Simulation summary

amorphous In-Zn oxide (In:Zn = 1:3), Zn atom (bonded to 3 O; to 4 O without the defect; 2.25 Å from the defect) at an O vacancy with one H 3.4 Å away (charge -1; as H on metal; the missing O was bonded to 3 In and 1 Zn; the metals nearest to the vacant site are In at 1.7 Å, Zn at 2.0 Å, Zn at 2.2 Å, Zn at 2.7 Å and Zn at 3.0 Å)
functional: HSE06 on r²SCAN geometries
remark: such values missed their lab check; a learned potential made the glass; it may ionize in a larger cell; metals trap two of the electrons, and in HSE06 such forms are almost never as stable as charge +1
C_Q(⁶⁷Zn): 47.1 MHz

dissociation of [Sc(C2O4)(H2O)5]⁺ into [Sc(C2O4)(OH)(H2O)4] and H⁺ in aqueous solution, ligand, in any protonation state: oxalate
functional: ωB97M-V/C-PCM//B3LYP-D4 with no outer waters and a literature proton hydration energy
remark: the same calculation in ωB97M-V/SMD missed its lab check
pKa (25 °C): 0.1

amorphous In-Zn-O with In:Zn = 2:1, Zn atom (bonded to 4 O; 2.77 Å from the defect) at interstitial H (charge -1; as a hydroxyl; nearest metals Zn at 2.4 Å, In at 2.6 Å, In at 2.7 Å, Zn at 2.8 Å and In at 2.9 Å)
functional: HSE06 on r²SCAN geometries
remark: such values missed their lab check; a learned potential made the glass; it may ionize in a larger cell; metals trap two of the electrons, and in HSE06 such forms are almost never as stable as charge +1; includes a lasting rearrangement of the glass
C_Q(⁶⁷Zn): 23.1 MHz

bare (0001) β-Si3N4, surface N atom (bonded to 2 Si, and to Hf of the adsorbate; 0.2 Å below the adsorbate-free surface's top heavy atom; one of 3 alike) beside intact adsorbed Hf(NEtMe)4, coverage = 0.67/nm2
functional: r²SCAN ΔSCF on r²SCAN+rVV10 geometries
remark: its lab check passed, but had no case like this; the surface is metastable, as it has a lower form; partly dissociated, with a bond stretched by over 18%
N 1s binding energy (referenced to the vacuum level of the adsorbate-free surface, calibrated to one measured line): 401.92 eV
binding energy offset of the nitrogen 1s photoemission peak from the substrate's own peak: -0.72 eV
initial-state term of ΔEB(N 1s) relative to the substrate line: -0.42 eV
final-state (screening) contribution to the N 1s binding energy shift from the substrate line: -0.30 eV

tungsten (110) after deposition of 14.2 F per nm² onto the bare surface, one impact of a neutral 15 eV Ar atom, impact along the surface normal, b = 1.68 Å relative to F 1.6 Å above the top and b = 1.37 Å relative to F 1.3 Å above the top, slab at 0 K, depths from the host's highest atom, sign negative above it
functional: r²SCAN molecular dynamics
remark: one trajectory, not a mean
nearest-neighbor distance of the projectile at t = 71.4 fs: 2.19 angstrom
nearest-neighbor distance of the projectile at t = 87 fs: 2.37 angstrom
nearest-neighbor distance of the projectile at t = 101.1 fs: 2.73 angstrom
nearest-neighbor distance of the projectile at t = 114.6 fs: 3.03 angstrom
nearest-neighbor distance of the projectile at t = 127.9 fs: 3.40 angstrom

diamond (carbon), C(i)-H(i) associate, charge 0, Cs symmetry, local vibrational mode: the 3rd highest of 7, a bend or wag of H across its bond to C
functional: HSE06 at r²SCAN's lattice
harmonic frequency ω: 1824 cm-1

[Rh(C6H5N3)(OH)(H2O)4]2+ cation in aqueous media, octahedral, singlet, ligand bound by 1 ring N, protonated at ring N; ligand, in any protonation state: benzotriazole
functional: ωB97M-V/SMD//B3LYP-D4 with no outer waters
HOMO energy: -9.381 eV
LUMO energy level (E_LUMO, potentially a diffuse state): -0.062 eV
solvation energy ΔE_solv in implicit solvent: -847.2 kJ mol⁻¹
electric dipole moment with respect to the center of mass: 10.01 D

amorphous In-Zn-O with In:Zn = 1:5, Zn atom (bonded to 4 O; 3.33 Å from the defect) at an O vacancy holding one H (charge +1; as H on metal; the missing O was bonded to 2 In and 1 Zn; nearest metals Zn at 2.0 Å, In at 2.1 Å, In at 2.5 Å, Zn at 2.8 Å and Zn at 3.2 Å)
functional: DFT-r2SCAN
remark: such values missed their lab check; a learned potential made the glass
C_Q(⁶⁷Zn): 17.1 MHz
quadrupolar asymmetry: 0.82